Simulation summary

Calculations on substitutional yttrium on the zirconium site in ordered Hf0.5Zr0.5O2 (space group #4) (ordered phase of the alloy) with DFT-r2SCAN yield an unpaired-electron count n_unp at a net charge of +1 of 0.0, an unpaired-electron count n_unp at a net charge of 0 of 1 and an unpaired-electron count n_unp at a net charge of -1 of 0.0. Calculations on interstitial Ni in As2Se3 (space group C2/m) with r²SCAN+rVV10 (remark: a lower state may be missing) yield an unpaired-electron count n_unp at a net charge of +2 of 2, an unpaired-electron count n_unp at a net charge of +1 of 1, an unpaired-electron count n_unp at a net charge of 0 of 0.0, an on-site magnetic moment of Ni in the +2 charge state, integrated over the PAW sphere of 1.21 Bohr magnetons and an on-site magnetic moment of Ni in the +1 charge state, integrated over the PAW sphere of 0.64 Bohr magnetons. Calculations on substitutional ruthenium on the lanthanum site in hexagonal La2O3 (space group #164) with DFT-r2SCAN (remark: the spin is unsure) yield an unpaired-electron count n_unp at a net charge of -3 of 0.0, an on-site magnetic moment of Ru in the +5 charge state, integrated over the PAW sphere of 1.51 Bohr magnetons, an on-site magnetic moment of Ru in the +3 charge state, integrated over the PAW sphere of 1.26 Bohr magnetons, an on-site magnetic moment of Ru in the +2 charge state, integrated over the PAW sphere of 2.17 Bohr magnetons, an on-site magnetic moment of Ru in the 0 charge state, integrated over the PAW sphere of 2.33 Bohr magnetons and an on-site magnetic moment of Ru in the -1 charge state, integrated over the PAW sphere of 1.68 Bohr magnetons. Calculations on the carbon interstitial in zinc-blende InSb with r²SCAN+rVV10 (remark: a lower state may be missing; the spin is unsure) yield an unpaired-electron count n_unp at a net charge of +1 of 1 and an on-site magnetic moment of C in the +1 charge state, integrated over the PAW sphere of 0.39 Bohr magnetons.